## bare zinc-blende ZnS(110), C atom (bonded to O and 2 C; one of 2 alike) of intact adsorbed acetylacetone (enol), surface coverage 0.82 nm⁻²
HSE06 ΔSCF on r²SCAN+rVV10 geometries results
remark: not checked against measurements; less sure, as electrons probably drifted into a level that the hole pulls down
core-level C 1s binding-energy shift (relative to C bonded to O and 2 C in gaseous Hacac, C-O 1.25 Å, C-C 1.43 to 1.50 Å): 0.17 eV

## clean (1-102)-oriented α-Al2O3 surface, C atom (bonded to H and 2 C; one of 5 alike) of intact adsorbed aniline, surface coverage 0.82 nm⁻²
r²SCAN ΔSCF on r²SCAN+rVV10 geometries results
remark: not checked against measurements
core-level C 1s binding-energy shift (relative to C bonded to H and 2 C in gaseous aniline, a mean over 5 such atoms): 0.33 eV
initial-state part of the C 1s shift (relative to C bonded to H and 2 C in gaseous aniline, a mean over 5 such atoms): 1.28 eV
final-state (screening) part of the C 1s shift (relative to C bonded to H and 2 C in gaseous aniline, a mean over 5 such atoms): -0.95 eV

## hydroxylated wurtzite ZnO(0001) with a bridging OH density of 5.6 × 10¹⁴ cm⁻², C atom (in CH3; bonded to 3 H, and to Zn of the surface) of reacted AlMe3 (split into C2H6Al (on O) and CH3 (on Zn)), surface coverage 0.92 nm⁻²
r²SCAN ΔSCF on r²SCAN+rVV10 geometries results
remark: not checked against measurements; the slab has an unscreened polarization field; other products may be lower
core-level C 1s binding-energy shift (relative to C bonded to 3 H and Al in gaseous AlMe3): -3.05 eV
initial-state part of the C 1s shift (relative to C bonded to 3 H and Al in gaseous AlMe3): -1.30 eV
final-state (screening) part of the C 1s shift (relative to C bonded to 3 H and Al in gaseous AlMe3): -1.75 eV

## 0.5 ML O(3-fold hollow)/Mo(110)-(2×1), C atom (bonded to 2 H and 2 C; one of 2 alike) of intact adsorbed BuOH, surface coverage 0.89 nm⁻²
PBEsol ΔSCF on r²SCAN+rVV10 geometries results
remark: not checked against measurements; the hole is probably overscreened in this small cell
core-level C 1s binding-energy shift (relative to C bonded to 2 H and 2 C in gaseous BuOH, a mean over 2 such atoms, after adding the adsorbate-free surface's work function): -0.23 eV

## bare (111)-oriented palladium surface, C atom (in C2H5; bonded to 3 H and C; one of 2 alike) of reacted GaEt3 (split into C2H5Ga (on Pd) and 2 × C2H5 (on Pd)), surface coverage 0.95 nm⁻²
r²SCAN ΔSCF on r²SCAN+rVV10 geometries results
remark: not checked against measurements; other products may be lower
core-level C 1s binding-energy shift (relative to C bonded to 3 H and C in gaseous GaEt3, after adding the adsorbate-free surface's work function): -1.07 eV
initial-state part of the C 1s shift (relative to C bonded to 3 H and C in gaseous GaEt3, after adding the adsorbate-free surface's work function): 1.31 eV
final-state (screening) part of the C 1s shift (relative to C bonded to 3 H and C in gaseous GaEt3, after adding the adsorbate-free surface's work function): -2.38 eV

## SiO2 on the polar faces of 4H-SiC, C atom (bonded to 4 Si at 1.86 to 1.90 Å; 3.2 Å from the defect's centre; 0.7 Å into the 4H-SiC from the interface at the C face (000-1) of 4H-SiC) at Si on C's site (charge 0; 0.4 Å into the 4H-SiC from the interface at the C face (000-1) of 4H-SiC) in a stack
r²SCAN ΔSCF on HSE06 geometries results
remark: atoms' shifts narrowly missed their lab check; one small model of the interface
core-level C 1s binding-energy shift (relative to the same atom without the defect): -0.02 eV

## α-cristobalite SiO2(101) with 4.9 single silanols per nm², C atom (in C12H29O4Zr; bonded to H, O and 2 C; C-O 1.40 Å, C-C 1.52 Å; one of 3 alike) of reacted Zr(OiPr)4 (turned into C12H29O4Zr (with H from the slab, on O)), coverage 0.61 per nm²
PBEsol ΔSCF on r²SCAN+rVV10 geometries results
remark: not checked against measurements; other products may be lower
core-level C 1s binding-energy shift (relative to C bonded to H, O and 2 C in gaseous Zr(OiPr)4): -0.36 eV

## adsorbate-free β-Si3N4(0001), C atom (in C12H9Co2O6; bonded to O and Co; C-O 1.23 Å, C-Co 1.66 Å) of reacted dicobalt hexacarbonyl tert-butylacetylene (split into C12H9Co2O6 (on N and Si) and H (on N)), surface coverage 0.67 nm⁻²
r²SCAN ΔSCF on r²SCAN+rVV10 geometries results
remark: not checked against measurements; the surface is metastable, as it has a lower form; other products may be lower; less sure, as electrons probably drifted into a level that the hole pulls down
core-level C 1s binding-energy shift (relative to C bonded to O and Co in gaseous CCTBA, a mean over 6 such atoms): -1.37 eV
final-state (screening) part of the C 1s shift (relative to C bonded to O and Co in gaseous CCTBA, a mean over 6 such atoms): -2.19 eV

## bare monoclinic HfO2(-111), C atom (in C9H17HfN2; bonded to H, 2 C and Hf; one of 5 alike) of the adsorbed product of the step HfCp(NMe2)3 → Hf(C5H5)(NMe2)2* + NMe2*, coverage 0.76 per nm²
PBEsol ΔSCF on r²SCAN+rVV10 geometries results
remark: not checked against measurements; the product may have lower forms
core-level C 1s binding-energy shift (relative to C bonded to H, 2 C and Hf in gaseous HfCp(NMe2)3): 0.04 eV

## bare (111)-oriented copper surface, C atom (bonded to H, O and 2 C; C-O 1.44 Å, C-C 1.51 Å; one of 3 alike) of intact adsorbed Ti(OiPr)4, surface coverage 0.67 nm⁻²
PBEsol ΔSCF on r²SCAN+rVV10 geometries results
remark: not checked against measurements
core-level C 1s binding-energy shift (relative to C bonded to H, O and 2 C in gaseous Ti(OiPr)4, after adding the adsorbate-free surface's work function): -0.50 eV

## bare (001) surface of C54-TiSi2, C atom (bonded to 3 H and C; one of 6 alike) of intact adsorbed SiH2(NHtBu)2, surface coverage 0.64 nm⁻²
r²SCAN ΔSCF on r²SCAN+rVV10 geometries results
remark: not checked against measurements; the thin slab distorts; the surface is metastable, as it has a lower form; at best metastable, as a reacted form is lower; the hole is probably overscreened in this small cell
core-level C 1s binding-energy shift (relative to C bonded to 3 H and C in gaseous SiH2(NHtBu)2, after adding the adsorbate-free surface's work function): -0.95 eV
final-state (screening) part of the C 1s shift (relative to C bonded to 3 H and C in gaseous SiH2(NHtBu)2, after adding the adsorbate-free surface's work function): -1.75 eV

## dimerized (100) surface of Si0.5Ge0.5 with (2×1) periodicity and one chlorine atom adsorbed on each dimer atom, C atom (in CH3; bonded to 3 H, and to Si of the surface) of reacted AlMe3 (split into C2H6AlCl (with Cl from the slab, on Cl) and CH3 (on Si)), surface coverage 0.82 nm⁻²
r²SCAN ΔSCF on r²SCAN+rVV10 geometries results
remark: not checked against measurements; one random arrangement of the alloy; other products may be lower
core-level C 1s binding-energy shift (relative to C bonded to 3 H and Al in gaseous AlMe3): -0.27 eV
initial-state part of the C 1s shift (relative to C bonded to 3 H and Al in gaseous AlMe3): 1.81 eV
final-state (screening) part of the C 1s shift (relative to C bonded to 3 H and Al in gaseous AlMe3): -2.08 eV

## bare (110)-oriented tantalum surface, C atom (in C8H10O2Ru; bonded to 3 C and Ru; one of 2 alike) of the adsorbed product of the step Ru(dmbd)(CO)3 → Ru(dmbd)(CO)2* + CO* (dmbd = 2,3-dimethylbutadiene), surface coverage 0.81 nm⁻²
RPBE ΔSCF on r²SCAN+rVV10 geometries results
remark: not checked against measurements; the product may have lower forms
core-level C 1s binding-energy shift (relative to C bonded to 3 C and Ru in gaseous Ru(dmbd)(CO)3, after adding the adsorbate-free surface's work function): -1.75 eV

## a-Ta2O5 functionalized with OH at 4.7 groups/nm², C atom (in C4H10AlO; bonded to 3 H and Al) of the adsorbed product of the step O-H* + AlMe2(OiPr) → O-AlMe(OiPr)* + CH4, surface coverage 0.79 nm⁻²
PBEsol ΔSCF on r²SCAN+rVV10 geometries results
remark: not checked against measurements; one small patch, and a learned potential made the glass; the surface is metastable, as it has a lower form; the product may have lower forms
core-level C 1s binding-energy shift (relative to C bonded to 3 H and Al in gaseous AlMe2(OiPr)): -1.68 eV

## hydroxylated hexagonal La2O3(0001) (10.0 OH/nm²), C atom (in C7H11NZr; bonded to H, 2 C and Zr; one of 5 alike) of the adsorbed product of the step O-H* + O-Zr(C5H5)(NMe2)2* → (O)2Zr(C5H5)(NMe2)* + HNMe2 (earlier: ZrCp(NMe2)3 binds at O-H and loses NMe2 as HNMe2), surface coverage 0.83 nm⁻²
HSE06 ΔSCF on r²SCAN+rVV10 geometries results
remark: not checked against measurements; one of several forms of this termination; the surface is metastable, as it has a lower form; the product may have lower forms; a little less sure, as it converged slowly
core-level C 1s binding-energy shift (relative to C bonded to H, 2 C and Zr in gaseous ZrCp(NMe2)3): -1.66 eV

## bare (0001)-oriented ruthenium surface, C atom (bonded to 3 H and C; one of 8 alike) of intact adsorbed Hf(NEt2)4, surface coverage 0.63 nm⁻²
RPBE ΔSCF on r²SCAN+rVV10 geometries results
remark: not checked against measurements
core-level C 1s binding-energy shift (relative to C bonded to 3 H and C in gaseous Hf(NEt2)4, after adding the adsorbate-free surface's work function): -0.39 eV

## C (Fd-3m), Be on C's site next to Mg on C's site, charge -2, atom: C with 3 C at 1.51 to 1.55 Å, 1 Be at 1.61 Å and 1 Mg at 2.25 Å, 1.6 Å from the defect
PBEsol ΔSCF on r²SCAN geometries results
remark: such values missed their lab check; one k-point can split like atoms by about 0.3 eV
core-level C 1s binding-energy shift (relative to the perfect crystal): -2.98 eV

## pristine p(2×2)-reconstructed Ge(100) with buckled dimers, C atom (bonded to H and 2 C; one of 2 alike) of intact adsorbed thiophene, surface coverage 0.78 nm⁻²
PBEsol ΔSCF on r²SCAN+rVV10 geometries results
remark: not checked against measurements; less sure, as electrons probably drifted into a level that the hole pulls down
core-level C 1s binding-energy shift (relative to C bonded to H and 2 C in gaseous thiophene): -1.49 eV

## bare (110)-oriented tungsten surface, C atom (bonded to H and 2 C, and to W of the surface; one of 2 alike) of intact adsorbed (benzene)(1,3-cyclohexadiene)ruthenium, surface coverage 0.88 nm⁻²
r²SCAN ΔSCF on r²SCAN+rVV10 geometries results
remark: not checked against measurements; partly dissociated, with a bond stretched by over 18%
core-level C 1s binding-energy shift (relative to C bonded to H, 2 C and Ru in gaseous Ru(C6H6)(chd), a mean over 6 such atoms, after adding the adsorbate-free surface's work function): -1.77 eV
initial-state part of the C 1s shift (relative to C bonded to H, 2 C and Ru in gaseous Ru(C6H6)(chd), a mean over 6 such atoms, after adding the adsorbate-free surface's work function): 0.68 eV
final-state (screening) part of the C 1s shift (relative to C bonded to H, 2 C and Ru in gaseous Ru(C6H6)(chd), a mean over 6 such atoms, after adding the adsorbate-free surface's work function): -2.45 eV

## (0001) surface of AlN with three fluorine atoms for every four outermost aluminum atoms, C atom (bonded to 2 H, C and Zn, and to Al of the surface; C-C 1.57 Å, C-Zn 1.96 Å, C-surface Al 2.20 Å) of intact adsorbed ZnEt2, surface coverage 1.00 nm⁻²
HSE06 ΔSCF on r²SCAN+rVV10 geometries results
remark: not checked against measurements; the slab has an unscreened polarization field; at best metastable, as a reacted form is lower; a bond of the surface opens
core-level C 1s binding-energy shift (relative to C bonded to 2 H, C and Zn in gaseous ZnEt2): 0.86 eV

## bare (010) surface of NiSi (space group Pnma, b < a and b < c), C atom (bonded to 3 H and Si; one of 6 alike) of intact adsorbed SiMe3(NHSiMe3), surface coverage 0.44 nm⁻²
PBEsol ΔSCF on r²SCAN+rVV10 geometries results
remark: not checked against measurements; the thin slab distorts; the surface is metastable, as it has a lower form; at best metastable, as a reacted form is lower
core-level C 1s binding-energy shift (relative to C bonded to 3 H and Si in gaseous SiMe3(NHSiMe3), after adding the adsorbate-free surface's work function): -0.82 eV

## (001)-oriented anatase TiO2 after surface hydroxylation (4.7 × 10¹⁴ terminal OH groups/cm²), C atom (bonded to 2 H and 2 C) of intact adsorbed EtCOOH, surface coverage 0.78 nm⁻²
PBEsol ΔSCF on r²SCAN+rVV10 geometries results
remark: not checked against measurements; the real surface's full reconstruction is left out
core-level C 1s binding-energy shift (relative to C bonded to 2 H and 2 C in gaseous EtCOOH): -0.59 eV

## pristine am-InGaZnO4 surface, C atom (in a molecule with no bond to the surface; bonded to 3 H and Si; C-Si 1.90 Å) of intact adsorbed SiMe4, surface coverage 0.86 nm⁻²
PBEsol ΔSCF on r²SCAN+rVV10 geometries results
remark: not checked against measurements; one small patch, and a learned potential made the glass
core-level C 1s binding-energy shift (relative to C bonded to 3 H and Si in gaseous SiMe4): 0.39 eV